formula & symmetry & case & method & remark & E$_{form}$ [eV] \\
\hline
ZrTa4C5 & I4/mmm & neutral Zr vacancy, 50-atom cell, from the pure elements & r2SCAN-L & doubtful: it includes the strain energy of another functional's geometry & 5.11 \\